Computed values

H ingress at the Si-terminated (021) face of ZrSi2, axes c < a < b, the most weakly bound atom of an adsorbed layer of 9.8 H atoms/nm² (6 per cell), with the others left on the surface, from its most stable site on the surface to that up to 2.58 Å deep
functional: BEEF-vdW on rescaled rev-vdW-DF2 geometries
remark: not checked against measurements
overall barrier (without zero-point energy): 1.26 eV

AlN(0001), with three F for every four top Al atoms, etch step *AlF2 + *N + HF(g) + H2O(g) → *AlF2-F + *N-H + H2O(g) (HF splitting its H-F bond over AlF2 and N, with H2O as the proton's relay), 1.00 nm² cell
functional: rev-vdW-DF2//r²SCAN+rVV10
remark: not checked against measurements; a barrierless path may exist; a higher saddle may lie on the way; a lower path may exist; other bonds change too; the polar slab has an unscreened field; the saddle covers only a later part of the step
overall barrier (largest rise from any state to a later one, desorption included): 3.69 eV